crystal & system & functional & remark & E$_{TS}$ − E$_{gas}$ for permeation (TS: highest point of the easiest path through the glass, gas: free-gas reference state) [eV] & percolation barrier for diffusion through the glass, measured from the deepest site [eV] & zero-point energy correction to the permeation barrier [eV] \\
\hline
amorphous-phase SiO$_2$ & one H2O molecule, at the bottleneck of one simulation cell, within a ring of 11 Si and 11 O, centered 2.18 Å from the nearest atom of the unperturbed glass, shortest contact H···O 1.71 Å & r2SCAN+rVV10 & this method missed its lab check on average over such films; a learned potential made the glass; a lower path may be missing; the top is approximate, as no saddle converged & 0.14 & 0.73 & 0.10 \\